First-principles data

Within CCSD(T)//ωB97X-D3(BJ), the gas-phase dissociative electron attachment e⁻ + TiF3 → TiF2⁻ + F (remark: not checked against measurements) is found to have a thermochemical threshold energy at 0 K of 5.37 eV.
the gas-phase dissociative electron attachment e⁻ + NOI → NI + O⁻ was studied in CCSD(T)//ωB97X-D3(BJ) (remark: not checked against measurements), where its thermochemical threshold energy at 0 K equals 4.02 eV.